Crystal & Space group & Case & Theory & Remark & Result \\
\hline
hexagonal Al3PAs2 & P6_3mc, hexagonal & Si_As defect (site 1 of 2), 1 in 16 & HSE06 & doubtful: it includes the strain energy of another functional's geometry & ΔE_sub 2.58 eV \\
LaZn2In & - & (001) film, about 8 Å thick (on the ordered crystal's own axes), with Cd for the outermost In & r2SCAN & - & electronic density of states near the Fermi level (within about 0.2 eV) 0.722 states/eV per atom \\
trigonal Au2In6Sn intermetallic & P-3m1, trigonal & neutral v_Au defect, 36-atom cell & HSE12s & - & electronic density of states near the Fermi level (within about 0.4 eV) 0.324 states/eV per atom \\
B19 VPt & Pmma & (001) surface, 19.0 Å film & optB86b-vdW & - & vacuum work function 5.21 eV \\
tetragonal Sc5ZrAu4 intermetallic & P4/mmm, tetragonal & (110)-oriented surface, 9.3 Å film & PBEsol & - & specific surface energy 1.28 J m⁻² \\
rhombohedral Ti7Sn4 intermetallic & R-3m, rhombohedral & (10-11)-oriented surface, 4.8 Å film & r2SCAN & - & electronic density of states near the Fermi level (within about 0.2 eV) 0.869 states/eV per atom \\
tetragonal Ti4Fe5Al intermetallic & P4/mmm, tetragonal & neutral v_Fe defect (next to 6 Fe and 8 Ti), 40-atom cell & AM05 & - & electronic density of states near the Fermi level (within about 0.4 eV) 0.777 states/eV per atom \\
monoclinic Ca3PdZn8 intermetallic & C2/m, monoclinic & - & MACE-MPA-0 (machine-learned potential) & without LO-TO splitting & highest phonon wavenumber at q = 0 (without LO–TO splitting) 171 cm^-1 \\